Simulation summary

* V2TiO5(001) surface (Cmcm), 9.7 Å thick film: PBEsol E_surf 1.17 J/m2
* Ba2ZnIn (I4/mmm): SCAN+rVV10 mean density of states in a window of roughly ±0.4 eV centred on EF 0.696 states/eV per atom
* Zn2AlInN2O2 (Pc): N12-SX computed band gap Eg 2.46 eV
* Sc5Se4 (I4/m), neutral V_Sc (5-fold site), supercell of 27 atoms: r2SCAN mean density of states in a window of roughly ±0.4 eV centred on EF 0.795 states/eV per atom
* Mg3VRh4 (P4/mmm), neutral v_Mg (8-fold site), supercell of 32 atoms: N12 mean density of states in a window of roughly ±0.4 eV centred on EF 0.938 states/eV per atom, near-EF spin polarization 7.47 %, net spin magnetisation per cell 1.062 μ_B, max. atomic spin moment ms 0.247 μ_B
* Sc5Se4S (I4/m), neutral Sc vacancy (next to 2 S and 4 Se), 30-atom cell: LDA (remark: doubtful: the average over energy may be far from the value at the Fermi level itself, and can even change the other way) mean density of states in a window of roughly ±0.4 eV centred on EF 0.534 states/eV per atom
* Ga3AlSe2S2 (P3m1): HISS computed maximum gap around the Fermi energy 2.278 eV, computed energy gap between occupied and unoccupied states 2.278 eV
* Sr2ScO3F (P4/nmm): SevenNet-0 (machine-learned potential) K0 91 GPa
* Li3Tl2Br5 (C2/m), (010) surface, 4.2 Å film: PBEsol CBM depth below vacuum 2.45 eV
* Ta8Sn (I4/mmm), (110) surface, 6.9 Å film: LDA mean density of states in a window of roughly ±0.2 eV centred on EF 1.436 states/eV per atom
* Zn4Ge4SiAs7 (C2), far pair: r2SCAN+D3(BJ)-ATM+SOC (remark: doubtful: it includes the strain energy of another functional's geometry) pair interaction energy (negative = attractive) -0.002 eV
* Sr4CaTe5 (I4/mmm), (110) surface, 13.1 Å film: N12 computed band gap Eg 1.79 eV
* Ge2Si2C(010) surface (Cm), 5.4 Å thick film: HSE06 electron work function 5.22 eV
* CuPt-ordered In0.5Ga0.5Sb(11-20) surface (R3m), 6.7 Å thick film: LDA (remark: doubtful: it includes the strain energy of another functional's geometry) E_surf 0.57 J/m2
* CdZn3Se3Te (R3m), neutral Zn vacancy, 32-atom cell: HSE06 computed maximum gap around the Fermi energy 1.785 eV, computed energy gap between occupied and unoccupied states 0.000 eV
* rhombohedral lanthanum gallate: r2SCAN computed maximum gap around the Fermi energy 4.444 eV, computed energy gap between occupied and unoccupied states 4.444 eV [experiment: LaGaO3 (orthorhombic perovskite, Pnma): band gap = 4.4 eV]
* Zr8Zn7Cu (Fd-3m), two widely spaced dopants: r2SCAN mean density of states in a window of roughly ±0.4 eV centred on EF 0.631 states/eV per atom
* Ca2CdAsSb (Cmc21): HSE06 computed band gap Eg 1.33 eV
* La2ZnTiO6 (lanthanum zinc titanate) (P21/c), (010) facet, 5.6 Å thick film: HSE06 CBM depth below vacuum 1.61 eV
* Ca2GeSiN4 (I-4), Ga substituting for Si, 1 in 4: HSE06 (remark: doubtful: it includes the strain energy of another functional's geometry) ΔE_sub 4.41 eV
* In3Ga4P4As3 (R3m), neutral Ga vacancy (next to 1 As and 3 P), 42-atom cell, from the pure elements: PET-OMat-S+D3(BJ) (machine-learned potential) formation energy E_f 3.85 eV
* Co2Pt(100) surface (C2/m), 11.6 Å thick film: HSEsol (remark: doubtful: it includes the strain energy of another functional's geometry) E_surf 2.19 J/m2
* Na2PdH6(111) surface (Fm-3m), 8.3 Å thick film: r2SCAN+rVV10 E_surf 0.29 J/m2
* Hf2WAl3 (R-3m): PBEsol formation enthalpy -0.34 eV atom⁻¹
* PbSnSSe (Cm): vdW-DF2 (remark: doubtful: it includes the strain energy of another functional's geometry) formation enthalpy -0.56 eV atom⁻¹
* Hf2SnS5Se (Cm), sheet, 2 layers: HSE06+D3(BJ) computed band gap Eg 1.48 eV
* PtPdSi2(010) surface (P21/m), 5.3 Å thick film: r2SCAN+rVV10 mean density of states in a window of roughly ±0.2 eV centred on EF 0.389 states/eV per atom
* CaAl2S2Se2 (Cccm), neutral V_Se, 56-atom cell, chemical potentials of the pure elements: LDA (remark: doubtful: it includes the strain energy of another functional's geometry) formation energy E_f 3.40 eV
* Au4Zn3In (P4/mmm): HSE06 mean density of states in a window of roughly ±0.4 eV centred on EF 0.201 states/eV per atom
* hR6-calcium disilicide: LDA mean density of states in a window of roughly ±0.4 eV centred on EF 0.200 states/eV per atom
* La2WN4(010) surface (Fddd), 13.3 Å thick film: BEEF-vdW ionization potential 4.50 eV
* Cr2Ir2C (C2/m): PBEsol average volume per atom 11.2 Å3/atom